{"formula": "amorphous Ga-Zn-O with Ga:Zn = 5:1", "case": "Ga atom (with a share of the trapped electrons; neighbours O at 1.87, 1.90 and 1.92 Å; nearest metal Ga at 2.47 Å; 3.35 Å from the defect) at interstitial H (charge -1; as a hydroxyl; nearest metals Ga at 2.4 Å, Ga at 2.4 Å, Zn at 2.9 Å, Ga at 2.9 Å and Ga at 3.3 Å)", "xc": "HSE06 ΔSCF on r2SCAN geometries", "remark": "not checked against measurements; a learned potential made the glass; metals trap two of the electrons, and in HSE06 such forms are almost never as stable as charge +1; without the cell's charged background, about 0.2 eV higher per unit of positive charge", "Ga 2p core-level binding energy shift relative to the Ga average in the defect-free film [eV]": -0.53}
{"formula": "β-Ga2O3", "sg": "C2/m", "case": "Rh on Ga's site, charge 0, on the Ga site with 6 O at 1.94 to 2.07 Å, atom: Ga with 4 O at 1.83 to 1.87 Å, 3.4 Å from the defect", "xc": "PBEsol ΔSCF on r2SCAN geometries", "remark": "such values missed their lab check, which had only other elements", "Ga 2p core-level shift relative to the same site in the perfect crystal [eV]": -0.11, "Ga 2p core-level shift with respect to the site-averaged pristine bulk value [eV]": -0.04}
{"formula": "amorphous InGaZnO4 (cooled at 3 K/ps)", "case": "Ga atom (neighbours O at 1.82, 1.84 and 1.96 Å; H at 1.72 and 1.76 Å; nearest metal Zn at 2.89 Å; 1.66 Å from the defect) at an O vacancy holding two H (charge 0; as two H on metals; the missing O was bonded to 2 In, 1 Ga and 1 Zn; nearest metals Ga at 1.7 Å, Zn at 2.0 Å, In at 2.2 Å, In at 2.6 Å and Zn at 3.3 Å)", "xc": "HSE06 ΔSCF on r2SCAN geometries", "remark": "not checked against measurements; a learned potential made the glass", "Ga 2p core-level binding energy shift relative to the Ga average in the defect-free film [eV]": -0.19}
{"formula": "non-crystalline HfO2 layer over a non-crystalline InGa3Zn2O8 underlayer", "case": "Ga atom (bonded to 3 O at 1.75 to 1.83 Å and 1 F at 1.92 Å; bonded to the added F; 1.1 Å into the amorphous InGa3Zn2O8 from the interface) at an O vacancy with added F (charge +1; 0.8 Å into the amorphous InGa3Zn2O8 from the interface) in a stack", "xc": "PBEsol ΔSCF on HSE06 geometries", "remark": "atoms' shifts narrowly missed their lab check; one small model of the interface; includes a wider rearrangement of the stack", "Ga 2p core-electron binding energy shift (ΔCEBE), zeroed at the interior average of the amorphous InGa3Zn2O8 film without the defect [eV]": 0.10, "initial-state part of ΔE_B(Ga 2p) w.r.t. the mean E_B of interior sites in amorphous InGa3Zn2O8 with the defect absent [eV]": 0.05, "total minus initial-state Ga 2p BE shift, both measured from the mean line inside the amorphous InGa3Zn2O8 with the defect absent [eV]": 0.05}